Q: What does r²SCAN give for neutral V_W (next to 8 W) in TiW7 (Im-3m, no. 229) (32-atom supercell)?
A: The mean outward shift of the defect site's first shell of neighbours is -0.041 Å and the largest shift of a host atom is 0.041 Å.

Q: What does PBEsol give for the Sr3Pd2Ge4 (110) surface (C2/m, no. 12) (7.8 Å thick film)?
A: The calculated band gap is 0.0 eV.

Q: What does optB88-vdW give for the (100) surface of ScTi2PtN (I4/mcm) (5.7 Å film)?
A: The work function is 3.0 eV.

Task: estimate the rSCAN result for In_Cu in hcp Cu (1-in-36 doping, with +1.5% equibiaxial strain parallel to (0001)) (remark: doubtful).
Answer: density of states within about 0.4 eV of the Fermi level 0.321 states/eV per atom

Task: estimate the HISS result for the LiCl2 (100) surface (P-1, no. 2) (14.0 Å thick film).
Answer: calculated smallest direct gap 5.114 eV

Task: estimate the PBEsol result for the (100) surface of ZrTiSn (I4/mmm) (7.9 Å film).
Answer: calculated band gap 0.0 eV

Task: estimate the vdW-DF-cx result for Mn_Ti in ilmenite NiTiO3 (R-3, no. 148) (dopant: Mn, 25%) (remark: not the ground state).
Answer: net spin moment of the cell 11 μB and largest spin moment on one atom 2.756 μB

Q: What does PBEsol give for W_Nb (site 2 of 3) in TaNb3N4 (Amm2, no. 38) (1/9 substitution)?
A: The calculated gap between filled and empty levels is 0.000 eV.

Task: estimate the PBEsol result for BaLaSiGe (Cmc21, no. 36).
Answer: volume 28 Å³ per atom

Task: estimate the r²SCAN result for Al substituting for Fe in V3Fe (Pm-3n) (1 in 8).
Answer: density of states within about 0.4 eV of the Fermi level 0.814 states/eV per atom

Q: What does rVV10 give for TaHf2S4Te2 (Cm, no. 8)?
A: The volume is 25 Å³ per atom.

Task: estimate the PBEsol result for Zn substituting for Mn (4-fold site) in Mn5NiS8 (I-4m2) (1 in 10) (remark: doubtful: the average over energy may be far from the value at the Fermi level itself, and can even change the other way).
Answer: spin polarisation near the Fermi level -44.09 %

Task: estimate the OFR2 result for Hf3Ti4N7 (I4mm, no. 107) (remark: doubtful: it includes the strain energy of another functional's geometry).
Answer: formation energy -2.0 eV per atom

Task: estimate the optPBE-vdW result for Mn6Al2GaB6 (C2/m, no. 12).
Answer: density of states within about 0.4 eV of the Fermi level 0.599 states/eV per atom, spin polarisation near the Fermi level 13.37 % and largest spin moment on one atom 0.357 μB

Q: What does rVV10+SOC give for the Li6UO6 (10-11) surface (R-3m, no. 166) (5.2 Å thick film)?
A: The ionization energy is 4.6 eV.

Task: estimate the r²SCAN result for the (100) surface of Ca2Ni2Ga3 (C2/m) (4.5 Å film).
Answer: density of states within about 0.2 eV of the Fermi level 0.647 states/eV per atom

Q: What does r²SCAN give for In2GaAlP4 (P-4m2, no. 115)?
A: The lattice constant a is 4.009 Å and the lattice constant c is 11.39 Å.

Q: What does r²SCAN give for Cl_Se (site 1 of 2) in Zr6C2NSe3 (C2/m, no. 12) (1/9 substitution)?
A: The density of states within about 0.4 eV of the Fermi level is 0.400 states/eV per atom.

Q: What does PBEsol give for neutral V_Ga (site 1 of 4) in InGa2P3 (P3m1, no. 156) (36-atom supercell) (remark: doubtful)?
A: The net spin moment of the cell is 0.203 μB and the largest spin moment on one atom is 0.023 μB.

Q: What does PBEsol give for RuPd3Si3Ge (Pm)?
A: The volume is 14 Å³ per atom.

Q: What does HSE06 give for the TiNi4 (110) surface (I4/m, no. 87) (7.9 Å thick film)?
A: The calculated band gap is 0.0 eV.

Q: What does PBEsol give for the Ni4Al (001) surface (Imma, no. 74) (11.9 Å thick film)?
A: The mean distance to the nearest neighbour is 2.344 Å, the distance between the film's outermost nuclei is 10.52 Å and the shortest distance between two atoms is 2.279 Å.

Task: estimate the HSE03 result for neutral Ni_Sn (site 3 of 3) in Sr2PdNi3Sn4 (P-4m2, no. 115) (30-atom supercell).
Answer: density of states within about 0.4 eV of the Fermi level 0.478 states/eV per atom

Task: estimate the r²SCAN result for the V5Se4 (110) surface (I4/m, no. 87) (6.5 Å thick film) (remark: doubtful).
Answer: density of states within about 0.2 eV of the Fermi level 0.417 states/eV per atom, spin polarisation near the Fermi level 62.08 % and largest spin moment on one atom 1.862 μB

Q: What does r²SCAN give for Mg2Y2Pd8SnPb3 (Cm, no. 8)?
A: The formation energy is -0.6 eV per atom.

Task: estimate the r²SCAN result for a neutral Pt-on-Ni antisite (site 1 of 2) in PtNi6Ge (P-6m2) (24-atom cell).
Answer: density of states within about 0.4 eV of the Fermi level 1.092 states/eV per atom, spin polarisation near the Fermi level -47.78 % and largest spin moment on one atom 0.526 μB

Task: estimate the HISS result for a neutral Cr interstitial in CrAlSe3 (Cmc21) (30-atom cell) (remark: doubtful).
Answer: calculated widest gap near the Fermi level 0.610 eV

Task: estimate the r²SCAN result for Cs2InBiI6 (R3) (remark: doubtful).
Answer: formation energy -1.2 eV per atom

Task: estimate the PBEsol result for neutral V_S (next to 4 Zn) in MgZn2S3 (I-4m2, no. 119) (30-atom supercell).
Answer: calculated widest gap near the Fermi level 2.310 eV and calculated gap between filled and empty levels 2.310 eV

Task: estimate the PBEsol result for neutral V_Ca (next to 3 Ca, 12 Ni and 1 Y) in Ca3YNi8 (Cm, no. 8) (36-atom supercell) (remark: doubtful: the average over energy may be far from the value at the Fermi level itself, and can even change the other way).
Answer: density of states within about 0.4 eV of the Fermi level 0.850 states/eV per atom

Q: What does PBEsol+DMFT give for Ni2As (Fm-3m, no. 225)?
A: The largest lasting moment of a d shell in the paramagnet is 0.090 μB, the largest instantaneous moment of a d shell is 1.002 μB and the mass enhancement of the quasiparticles is 1.399.

Q: What does PBEsol give for LaY5Bi6 (C2/m, no. 12)?
A: The lowest optical phonon at the zone centre (negative if imaginary) is 51.86 cm⁻¹.